First-principles data

Task: estimate the r2SCAN+rVV10 result for initially bare InP(110), after adsorbing 6.1 HBr per nm² (1.47 nm² cell) (remark: a rebuilt layer, which a real surface needn't reach; from a provisional projection).
Answer: mean ICOHP of the intact In–P back bonds before modification, for surface In bonded to 1 Br of the added atoms -4.78 eV and mean ICOHP per intact In–P back bond in the modified surface, surface In carrying 1 added Br -4.44 eV